DFT results

* trigonal Ga₂AlBi₃ in P3m1, V(Al)⁰, 24-atom cell, from the pure elements: SevenNet-0 (machine-learned potential) formation energy 0.8 eV